Simulation summary

- L12 Al3Sc(111) / 4 atomic planes of bcc W(110) / L12 Al3Sc(111) junction, bottom electrode first and aligned with the top one, 3:12:3 matched surface cells, up to 2.6% strain, close-packed rows parallel: r²SCAN (remark: an idealized interface) net Bader charge per unit area of the lower Al₃Sc 7.2 e/nm², net Bader charge of the W normalized to interface area -14.3 e/nm², areal net Bader charge of the upper Al₃Sc 7.2 e/nm²
- L12 Al3Sc(111) / C11b MoSi2(110) junction, lower crystal first, 4:7 ratio of surface cells, max. strain 1.8%, 10° between close-packed directions of adjacent crystals: r²SCAN (remark: an idealized interface) net Bader charge per unit area of the lower Al₃Sc 6.0 e/nm², areal net Bader charge of the upper MoSi₂ -6.0 e/nm²